We ran HISS on N on O's site near the interface of amorphous Al2O3 on amorphous InGa3Zn2O8 (1.1 Å into the amorphous InGa3Zn2O8 from interface 1, at a site bonded to 2 Ga + 1 In) (remark: one site in one model; a metastable level in HSE06; the glass itself may hold the carrier; includes a wider rearrangement of the stack; not converged with the cell's size; the same calculation in HSE06 missed its lab check) and found that its transition level above valence band of amorphous InGa3Zn2O8 (+2/+1) is 3.10 eV.